DFT results

According to r2SCAN molecular dynamics, the gallium recoil atom in InGaAs₂ (CuAu-type ordered zincblende, As_4 first-neighbour shell, 144 atoms, T = 0 K, direction [-0.61 -1 0.69] at 12° to the closest bond, passing 0.5 Å from the As atom 2.4 Å ahead, one MD run with a 15.7 eV recoil) has a number of vacant As sites left of 1, a number of vacant Ga sites left of 0.00, a number of vacant In sites left of 0.00, a number of atoms left out of place (interstitial, shifted or on another element's site) of 2, a number of atoms that took a like atom's site of 0.00 and a final distance of the struck atom from its site of 0.5 Å.